Computed values

r²SCAN+rVV10 predicts that F3 Si1 (P2_1/c) has a net magnetic moment of 0.00 μB/atom.
r²SCAN predicts that Ca3 Ga1 Ni5 (Imma) has a volume of 15.7 Å³/atom.
r²SCAN+rVV10 gives As2 Ba1 Pt1 (Cmcm) a volume of 24.8 Å³/atom.
r²SCAN predicts that Ir1 Ni1 O6 Sr2 (C2/m) has a largest atomic moment of 1.62 μB, a magnetisation of 0.00 T and a lead of parallel spins over the best other order of -7 meV per magnetic atom.
r²SCAN predicts that KTl (P-62m) has a calculated band gap of 0.00 eV.
r²SCAN+U, with Eu²⁺ and U = 5 eV gives Br1 Cl2 Eu1 Li1 (Pnma) a position of the lowest empty 4f level by r2SCAN+U of 11.7 eV and a position of the highest filled 4f level by r2SCAN+U of 1.3 eV.
r²SCAN gives O3 Re1 (P6/mmm) a largest atomic moment of 0.18 μB, a magnetisation of 0.09 T, a size of the spin polarisation at Fermi level of 69 % and a lead of parallel spins over the best other order of 0.0 meV per magnetic atom.
When Cl3 K1 Mn1 (tetragonal perovskite) is measured, the density is 2.67 g/cm³ (flotation in toluene). r²SCAN+U gives Cl3 K1 Mn1 (Pnma) a density of 2.67 g/cm³ and an energy above competing phases of -12 meV/atom.
rev-vdW-DF2 predicts that pyrite-type MgTe2 has a formation energy of -0.60 eV/atom.
r²SCAN+rVV10 predicts that C3H7O3Br (P1) has a formation energy of -0.40 eV/atom.
PBE gives B2 Be2 Cu3 S7 (C2) (no spin) a formation energy of -0.53 eV/atom.
PBE predicts that Ba4 Li1 O12 Sb3 (Im-3m) has a density of 6.40 g/cm³, an energy above competing phases of -20 meV/atom and a cohesive energy of 4.85 eV/atom.
r²SCAN predicts that Be1 Ir1 Si1 V5 (Pmm2) (no spin) has a volume of 12.4 Å³/atom.
r²SCAN+rVV10 predicts that Sb1 Se6 Y3 (Pm) has a volume of 28.7 Å³/atom.
an optimally tuned hybrid with spin-orbit coupling gives Cd1 O4 S1 (Cmcm) a calculated band gap of 6.89 eV.
r²SCAN gives B2 Mo1 Zr2 (P4/mbm) a net magnetic moment of 0.00 μB/atom.
r²SCAN gives ScTiNbB6 (P-6m2) a volume of 9.2 Å³/atom.
r²SCAN+U+rVV10 gives Bi2 Ga1 Mn1 O6 (C2/c) a calculated band gap of 0.97 eV.
r²SCAN+rVV10 gives Ni4 O6 Pt1 (P2/m) a formation energy of -0.92 eV/atom.
r²SCAN gives Os1 Si1 Ta1 (P-62m) a density of 14.98 g/cm³, an energy above competing phases of 29 meV/atom, a cohesive energy of 7.49 eV/atom and a states at Fermi level of 0.72 per eV per atom.
r²SCAN+D3 gives Gd1 I1 S1 (P2_1/c) a net magnetic moment of 0.00 μB/atom.
r²SCAN gives Ge2 Rh2 Sr1 (I4/mmm) a volume of 19.1 Å³/atom.
r²SCAN gives Cr1 F5 Rb2 (Cmcm) a formation energy of -3.14 eV/atom.
HSE06 gives Ba1 Hf2 O6 Ra1 (P6_3/mmc) a calculated least direct gap of 4.78 eV.
PBE gives La2SI2 (P-3m1) a volume of 37.5 Å³/atom.
HSE06 gives Ba3 I4 Pt1 (P6_3/m) a calculated least direct gap of 0.88 eV.
In the lab, S2N2 (P21/c) shows a formation enthalpy of 460.2 kJ/mol for S4N4, or 0.5962 eV/atom. r²SCAN+D4 predicts that S2N2 (P21/c) has a formation energy of 0.70 eV/atom.
r²SCAN gives As1 Li1 Pd1 Rh1 (P4/nmm) a density of 8.92 g/cm³, a cohesive energy of 4.04 eV/atom and a states at Fermi level of 0.25 per eV per atom.
HSE06 predicts that layered perovskite RbPrTa2O7 (P4/mmm) (remark: 4f levels left out) has a calculated least direct gap of 4.06 eV.
r²SCAN+U predicts that Li4Cr3F12 (P-1) has a volume of 10.2 Å³/atom.
vdW-DF3-opt2 gives Ba1 O3 Pt1 (Pm-3m) a density of 9.29 g/cm³, an energy above competing phases of 166 meV/atom and a states at Fermi level of 0.85 per eV per atom.
r²SCAN predicts that Cu1 Li1 Se4 Y2 (P3m1) has a density of 4.84 g/cm³, an energy above competing phases of 18 meV/atom and a cohesive energy of 4.66 eV/atom.